With r2SCAN, we obtain for Ag₃AsSe₄(100) [Pmn2₁, No. 31] (8.0 Å film) a surface energy γ of 0.24 J/m2.
With HSE06, we obtain for the (010) surface of SrHOI [Pnma] (8.4 Å film) a surface energy γ of 0.38 J/m2.